MnFeSb in F-43m, cubic; DFT (r2SCAN); elastic shear modulus: 50 GPa; Young modulus: 126 GPa
Cr3Mn10Si5 in I4mm; DFT (r2SCAN); elastic shear modulus: 78 GPa; Young modulus: 192 GPa
Mg4Au2O3 in P-3m1, trigonal; DFT (r2SCAN); elastic shear modulus: 63 GPa; Young modulus: 162 GPa
BaLuHO2 in P3_221, trigonal; DFT (r2SCAN); elastic shear modulus: 52 GPa; Young modulus: 132 GPa
Zr9N10 in P6_3/mmc, hexagonal; DFT (r2SCAN); elastic shear modulus: 131 GPa; Young modulus: 331 GPa
Au8RuSb7F48 in P-1, triclinic; r²SCAN+rVV10; elastic shear modulus: 8 GPa; Young modulus: 21 GPa
ZnGa6ON6 in P63; DFT (r2SCAN); elastic shear modulus: 100 GPa; Young modulus: 254 GPa
La3As2S in Immm; DFT (r2SCAN); elastic shear modulus: 44 GPa; Young modulus: 111 GPa
Ca7Mn8BTe8O48 in P1, triclinic; r²SCAN+U; elastic shear modulus: 54 GPa; Young modulus: 138 GPa
full-Heusler Fe2TiGe in Fm-3m; DFT (r2SCAN); elastic shear modulus: 149 GPa; Young modulus: 368 GPa
Zr2Au2N in R-3m, rhombohedral; DFT (r2SCAN); elastic shear modulus: 64 GPa; Young modulus: 168 GPa
UTaC2 in P6_3/mmc, hexagonal; DFT (r2SCAN); elastic shear modulus: 144 GPa; Young modulus: 362 GPa